DFT results

crystal; system; method; remark; result
In-Zn-O in the amorphous phase (In:Zn at. ratio 1:2); "O atom (bonded to 1 In and 3 Zn; 3.75 Å from the defect) at an O vacancy (charge +2; the missing O was bonded to 1 In and 3 Zn; nearest metals Zn at 1.8 Å, In at 2.5 Å, Zn at 2.5 Å, Zn at 2.6 Å and In at 3.3 Å)"; LAK on r2SCAN geometries; "such values missed their lab check; a learned potential made the glass; includes a lasting rearrangement of the glass"; ¹⁷O quadrupole coupling C_Q (eQV_zz/h) -1.75 MHz
Ga-Zn-O in the amorphous phase (Ga:Zn at. ratio 1:2); "O atom (bonded to 2 Ga and 1 Zn; 2.87 Å from the defect) at an O vacancy holding two H (charge 0; as two H on metals; the missing O was bonded to 1 Ga and 3 Zn; nearest metals Zn at 2.0 Å, Ga at 2.2 Å, Zn at 2.3 Å, Zn at 2.3 Å and Ga at 3.3 Å)"; LAK on r2SCAN geometries; "such values missed their lab check; a learned potential made the glass"; ¹⁷O quadrupole coupling C_Q (eQV_zz/h) 4.86 MHz
In-Ga-Zn oxide (amorphous, 2:3:1 metal atomic ratio); "O atom (bonded to 1 In, 1 Ga and 1 Zn; 3.51 Å from the defect) at an O vacancy holding one H (charge +1; as H on metal; the missing O was bonded to 1 In and 2 Ga; nearest metals Ga at 1.6 Å, In at 2.5 Å, Ga at 2.8 Å, Ga at 2.8 Å and In at 3.2 Å)"; DFT (r2SCAN); "such values missed their lab check; a learned potential made the glass; includes a lasting rearrangement of the glass"; "¹⁷O quadrupole coupling C_Q (eQV_zz/h) -4.02 MHz; asymmetry parameter η of the electric field gradient tensor 0.88"
In-Ga-Zn oxide (amorphous, 1:1:4 metal atomic ratio); O atom (bonded to 1 In, 1 Ga and 1 Zn at 1.86 to 2.03 Å), defect-free, quenched sample 5; LAK on r2SCAN geometries; "such values missed their lab check; a learned potential made the glass"; ¹⁷O quadrupole coupling C_Q (eQV_zz/h) 4.18 MHz
In-Ga-O in the amorphous phase (In:Ga at. ratio 1:5); "O atom (bonded to 3 Ga; 2.51 Å from the defect) at an O vacancy holding one H (charge -1; as H on metal; the missing O was bonded to 1 In and 2 Ga; nearest metals Ga at 1.6 Å, In at 1.7 Å, Ga at 2.2 Å, Ga at 3.3 Å and In at 3.4 Å)"; HSE06 on r2SCAN geometries; "such values missed their lab check; a learned potential made the glass; metals trap two of the electrons, and in HSE06 such forms are almost never as stable as charge +1; includes a lasting rearrangement of the glass"; ¹⁷O quadrupole coupling C_Q (eQV_zz/h) 4.25 MHz
In-Zn-O in the amorphous phase (In:Zn at. ratio 1:3); "O atom (bonded to 2 In and 2 Zn; 3.17 Å from the defect) at an O vacancy (charge +2; the missing O was bonded to 2 In and 2 Zn; nearest metals In at 2.4 Å, In at 2.5 Å, Zn at 2.5 Å, Zn at 2.9 Å and Zn at 2.9 Å)"; LAK on r2SCAN geometries; "such values missed their lab check; a learned potential made the glass"; ¹⁷O quadrupole coupling C_Q (eQV_zz/h) 2.18 MHz
amorphous In-Ga-Zn oxide (In:Ga:Zn = 3:1:2); "O atom (bonded to 3 In and 1 Zn; to 2 In and 2 Zn without the defect; 2.77 Å from the defect) at interstitial H (charge -1; as H on metal; nearest metals Zn at 1.6 Å, Zn at 1.8 Å, Zn at 3.0 Å, Zn at 3.6 Å and Ga at 3.7 Å)"; DFT (r2SCAN); "such values missed their lab check; a learned potential made the glass; usually not the lowest form at this charge; includes a lasting rearrangement of the glass; the sign means little, as η is near 1"; "¹⁷O quadrupole coupling C_Q (eQV_zz/h) 1.69 MHz; asymmetry parameter η of the electric field gradient tensor 0.94"
In-Ga-Zn oxide (amorphous, 4:2:3 metal atomic ratio); "O atom (bonded to 1 In, 1 Ga and 1 Zn; to 2 In, 1 Ga and 1 Zn without the defect; 2.59 Å from the defect) at an O vacancy (charge +2; the missing O was bonded to 4 In; nearest metals In at 2.3 Å, In at 2.5 Å, In at 2.6 Å, Zn at 3.2 Å and In at 3.4 Å)"; HSE06 on r2SCAN geometries; "such values missed their lab check; a learned potential made the glass; the sign means little, as η is near 1"; ¹⁷O quadrupole coupling C_Q (eQV_zz/h) 4.36 MHz
In-Ga-O in the amorphous phase (In:Ga at. ratio 1:1); "O atom (bonded to 1 In and 2 Ga; 3.35 Å from the defect) at an O vacancy (charge +2; the missing O was bonded to 1 In and 2 Ga; nearest metals Ga at 1.7 Å, Ga at 1.8 Å, In at 2.1 Å, Ga at 2.9 Å and Ga at 3.2 Å)"; HSE06 on r2SCAN geometries; "such values missed their lab check; a learned potential made the glass; includes a lasting rearrangement of the glass"; ¹⁷O quadrupole coupling C_Q (eQV_zz/h) 5.96 MHz
In-Ga-Zn oxide (amorphous, 1:2:1 metal atomic ratio); "O atom (bonded to 2 Ga and 1 Zn; 2.79 Å from the defect) at an O vacancy holding one H (charge -1; as H on metal; the missing O was bonded to 1 In and 2 Ga; nearest metals Ga at 1.7 Å, Ga at 2.1 Å, Ga at 2.5 Å, In at 3.2 Å and In at 3.4 Å)"; LAK on r2SCAN geometries; "such values missed their lab check; a learned potential made the glass; metals trap two of the electrons, and in HSE06 such forms are almost never as stable as charge +1; includes a lasting rearrangement of the glass"; ¹⁷O quadrupole coupling C_Q (eQV_zz/h) 5.18 MHz
In-Ga-Zn oxide (amorphous, 10:1:1 metal atomic ratio); "O atom (bonded to 1 In, 1 Ga and 1 Zn; to 2 In and 1 Ga without the defect; 2.85 Å from the defect) at interstitial H (charge -1; as a hydroxyl; nearest metals Ga at 2.5 Å, In at 2.7 Å, In at 2.9 Å, In at 2.9 Å and In at 2.9 Å)"; HSE06 on r2SCAN geometries; "such values missed their lab check; a learned potential made the glass; metals trap two of the electrons, and in HSE06 such forms are almost never as stable as charge +1"; ¹⁷O quadrupole coupling C_Q (eQV_zz/h) -4.87 MHz
In-Ga-Zn oxide (amorphous, 2:1:2 metal atomic ratio); "O atom (bonded to 3 In and 1 Zn; 2.47 Å from the defect) at interstitial H (charge -1; as a hydroxyl; nearest metals In at 2.6 Å, In at 2.6 Å, Zn at 2.8 Å, In at 2.9 Å and Zn at 3.1 Å)"; HSE06 on r2SCAN geometries; "such values missed their lab check; a learned potential made the glass; it may ionize in a larger cell; metals trap two of the electrons, and in HSE06 such forms are almost never as stable as charge +1"; ¹⁷O quadrupole coupling C_Q (eQV_zz/h) 2.82 MHz
In-Ga-O in the amorphous phase (In:Ga at. ratio 3:1); O atom (bonded to 3 In and 1 Ga at 1.89 to 2.28 Å), defect-free, quenched sample 6; LAK on r2SCAN geometries; "such values missed their lab check; a learned potential made the glass"; ¹⁷O quadrupole coupling C_Q (eQV_zz/h) 1.52 MHz
In-Ga-O in the amorphous phase (In:Ga at. ratio 1:2); "O atom (bonded to 1 In and 2 Ga; 2.82 Å from the defect) at interstitial H (charge +1; as a hydroxyl; nearest metals Ga at 2.4 Å, In at 2.8 Å, Ga at 2.8 Å, In at 3.0 Å and Ga at 3.1 Å)"; HSE06 on r2SCAN geometries; "such values missed their lab check; a learned potential made the glass"; ¹⁷O quadrupole coupling C_Q (eQV_zz/h) 5.70 MHz
Ga-Zn-O in the amorphous phase (Ga:Zn at. ratio 1:5); O atom (bonded to 4 Zn at 1.87 to 2.13 Å), defect-free, quenched sample 5; r2SCAN with semicore states; "such values missed their lab check; a learned potential made the glass"; ¹⁷O quadrupole coupling C_Q (eQV_zz/h) -1.84 MHz
In-Ga-Zn oxide (amorphous, 1:1:2 metal atomic ratio); "O atom (bonded to 1 In, 1 Ga and 1 Zn; to 1 In, 1 Ga and 2 Zn without the defect; 3.46 Å from the defect) at an O vacancy (charge +2; the missing O was bonded to 1 In and 2 Ga; nearest metals Ga at 1.8 Å, In at 2.4 Å, Ga at 2.7 Å, Ga at 3.2 Å and In at 3.6 Å)"; LAK on r2SCAN geometries; "such values missed their lab check; a learned potential made the glass"; ¹⁷O quadrupole coupling C_Q (eQV_zz/h) 4.99 MHz
amorphous In-Ga oxide (In:Ga = 2:1); "O atom (bonded to 3 In; 3.07 Å from the defect) at interstitial H (charge +1; as a hydroxyl; nearest metals In at 2.5 Å, In at 2.5 Å, In at 2.6 Å, In at 2.9 Å and Ga at 3.0 Å)"; HSE06 on r2SCAN geometries; "such values missed their lab check; a learned potential made the glass"; ¹⁷O quadrupole coupling C_Q (eQV_zz/h) 2.83 MHz
In-Ga-Zn oxide (amorphous, 3:1:1 metal atomic ratio); "O atom (bonded to 1 In and 2 Ga; 1.78 Å from the defect) at interstitial H (charge -1; as a hydroxyl; nearest metals Ga at 2.6 Å, Ga at 2.7 Å, In at 2.7 Å, In at 2.8 Å and In at 3.2 Å)"; HSE06 on r2SCAN geometries; "such values missed their lab check; a learned potential made the glass; metals trap two of the electrons, and in HSE06 such forms are almost never as stable as charge +1; the sign means little, as η is near 1"; ¹⁷O quadrupole coupling C_Q (eQV_zz/h) -3.81 MHz
In-Ga-Zn oxide (amorphous, 1:4:1 metal atomic ratio); "O atom (bonded to 1 In, 1 Ga and 1 Zn; 2.82 Å from the defect) at an O vacancy (charge +2; the missing O was bonded to 1 In and 2 Ga; nearest metals Ga at 2.6 Å, In at 2.6 Å, Ga at 2.8 Å, Ga at 3.0 Å and Ga at 3.2 Å)"; DFT (r2SCAN); "such values missed their lab check; a learned potential made the glass"; "¹⁷O quadrupole coupling C_Q (eQV_zz/h) 6.32 MHz; asymmetry parameter η of the electric field gradient tensor 0.57"
amorphous In-Ga-Zn oxide (In:Ga:Zn = 2:1:3); "O atom (bonded to 4 In; 3.06 Å from the defect) at an O vacancy holding one H (charge -1; as H on metal; the missing O was bonded to 2 In and 2 Zn; nearest metals Zn at 1.7 Å, In at 1.8 Å, Zn at 2.0 Å, In at 2.4 Å and In at 3.5 Å)"; HSE06 on r2SCAN geometries; "such values missed their lab check; a learned potential made the glass; it may ionize in a larger cell; metals trap two of the electrons, and in HSE06 such forms are almost never as stable as charge +1"; ¹⁷O quadrupole coupling C_Q (eQV_zz/h) 1.79 MHz
In-Ga-Zn oxide (amorphous, 1:3:6 metal atomic ratio); O atom (bonded to 1 Ga and 3 Zn at 1.88 to 2.10 Å), defect-free, quenched sample 7; r2SCAN with semicore states; "such values missed their lab check; a learned potential made the glass; the sign means little, as η is near 1"; ¹⁷O quadrupole coupling C_Q (eQV_zz/h) -1.86 MHz
In-Zn-O in the amorphous phase (In:Zn at. ratio 2:1); "O atom (bonded to 3 In and 1 Zn; 3.56 Å from the defect) at an O vacancy (charge +2; the missing O was bonded to 1 In and 3 Zn; nearest metals Zn at 1.9 Å, Zn at 2.3 Å, Zn at 2.4 Å, In at 2.5 Å and In at 3.3 Å)"; DFT (r2SCAN); "such values missed their lab check; a learned potential made the glass"; "¹⁷O quadrupole coupling C_Q (eQV_zz/h) -1.52 MHz; asymmetry parameter η of the electric field gradient tensor 0.68"
Ga-Zn-O in the amorphous phase (Ga:Zn at. ratio 1:1); O atom (bonded to 2 Ga and 1 Zn at 1.84 to 2.07 Å), defect-free, quenched sample 4; r2SCAN with semicore states; "such values missed their lab check; a learned potential made the glass"; ¹⁷O quadrupole coupling C_Q (eQV_zz/h) 5.76 MHz
In-Zn-O in the amorphous phase (In:Zn at. ratio 5:1); "O atom (bonded to 4 In; 2.76 Å from the defect) at interstitial H (charge -1; as H on metal; nearest metals Zn at 1.7 Å, In at 1.9 Å, In at 2.3 Å, In at 3.1 Å and In at 3.4 Å)"; DFT (r2SCAN); "such values missed their lab check; a learned potential made the glass; usually not the lowest form at this charge"; "¹⁷O quadrupole coupling C_Q (eQV_zz/h) -1.06 MHz; asymmetry parameter η of the electric field gradient tensor 0.19"
amorphous In-Ga-Zn oxide (In:Ga:Zn = 3:2:1); "O atom (bonded to 3 In and 2 Zn; 3.69 Å from the defect) at interstitial H (charge -1; as a hydroxyl; nearest metals Ga at 2.3 Å, Zn at 2.6 Å, In at 2.7 Å, Ga at 2.7 Å and Ga at 3.0 Å)"; LAK on r2SCAN geometries; "such values missed their lab check; a learned potential made the glass; it may ionize in a larger cell; metals trap two of the electrons, and in HSE06 such forms are almost never as stable as charge +1; the sign means little, as η is near 1"; ¹⁷O quadrupole coupling C_Q (eQV_zz/h) 1.19 MHz
amorphous InGaZnO₄ (a-InGaZnO₄); "O atom (bonded to 2 Ga and 1 Zn; 3.02 Å from the defect) at an O vacancy (charge +2; the missing O was bonded to 1 In, 1 Ga and 2 Zn; nearest metals Zn at 1.9 Å, Ga at 2.0 Å, Zn at 2.4 Å, In at 2.5 Å and Ga at 3.2 Å)"; HSE06 on r2SCAN geometries; "such values missed their lab check; a learned potential made the glass"; ¹⁷O quadrupole coupling C_Q (eQV_zz/h) 6.44 MHz
amorphous Ga₂O₃ (a-Ga₂O₃); "O atom (bonded to 3 Ga; to 4 Ga without the defect; 2.90 Å from the defect) at an O vacancy (charge +2; the missing O was bonded to 4 Ga; nearest metals Ga at 2.0 Å, Ga at 2.1 Å, Ga at 2.5 Å, Ga at 2.7 Å and Ga at 3.1 Å)"; DFT (r2SCAN); "such values missed their lab check; a learned potential made the glass"; "¹⁷O quadrupole coupling C_Q (eQV_zz/h) 5.39 MHz; asymmetry parameter η of the electric field gradient tensor 0.56"
Ga-Zn-O in the amorphous phase (Ga:Zn at. ratio 2:1); "O atom (bonded to 3 Ga; 2.82 Å from the defect) at interstitial H (charge -1; as a hydroxyl; nearest metals Zn at 2.3 Å, Ga at 2.4 Å, Ga at 2.5 Å, Zn at 2.6 Å and Ga at 3.3 Å)"; HSE06 on r2SCAN geometries; "such values missed their lab check; a learned potential made the glass; it may ionize in a larger cell; metals trap two of the electrons"; ¹⁷O quadrupole coupling C_Q (eQV_zz/h) 6.70 MHz
amorphous Ga-Zn oxide (Ga:Zn = 5:1); O atom (bonded to 3 Ga at 1.81 to 1.98 Å), defect-free, quenched sample 5; r2SCAN with semicore states; "such values missed their lab check; a learned potential made the glass"; ¹⁷O quadrupole coupling C_Q (eQV_zz/h) 5.85 MHz
In-Ga-Zn oxide (amorphous, 5:1:6 metal atomic ratio); "O atom (bonded to 1 In, 1 Ga and 2 Zn; to 1 In and 3 Zn without the defect; 2.80 Å from the defect) at interstitial H (charge -1; as a hydroxyl; nearest metals Zn at 2.4 Å, Zn at 2.4 Å, Zn at 2.4 Å, Ga at 2.6 Å and In at 2.7 Å)"; DFT (r2SCAN); "such values missed their lab check; a learned potential made the glass; it may ionize in a larger cell; metals trap two of the electrons, and in HSE06 such forms are almost never as stable as charge +1; includes a lasting rearrangement of the glass"; "¹⁷O quadrupole coupling C_Q (eQV_zz/h) 2.52 MHz; asymmetry parameter η of the electric field gradient tensor 0.29"